## reaction MoCl4* + H* → MoCl3* + HCl* on the Mo(110) surface
rev-vdW-DF2 results
remark: this method puts whole depositions too far uphill
reaction energy at infinite separation of the adsorbed species: 2.71 eV

## CH3CH2CH2(a) → CH3CHCH2(a) + H(a) on the Ru(0001) facet
r2SCAN+rVV10//rev-vdW-DF2 results
remark: not checked against measurements
reaction energy at infinite separation of the adsorbed species: -0.60 eV